DFT results

When CuZn₂AlTe₄ (space group I4̄2m) is calculated with hybrid DFT (HSE06), the theoretical E_gap is 2.19 eV.